Calculated properties

| Crystal | Symmetry | System | Functional | Remark | Result |
|---|---|---|---|---|---|
| α-Al2O3 | R-3c | C on Al's site next to Ca on Al's site, charge 0, atom: Ca with 6 O at 2.06 to 2.32 Å and 1 C at 2.99 Å, part of the defect | HSE06 ΔSCF on r2SCAN geometries | such values missed their lab check, which had only other elements | Ca 2p core-level shift with respect to Ca_Al in the -1 charge state 0.93 eV |
| wurtzite GaN | P63mc | Ca on Ga's site next to interstitial H, charge 0, atom: Ca with 4 N at 2.22 to 2.28 Å, part of the defect | HSE06 ΔSCF on r2SCAN geometries | such values missed their lab check, which had only other elements | Ca 2p core-level shift with respect to Ca_Ga in the -1 charge state 1.11 eV |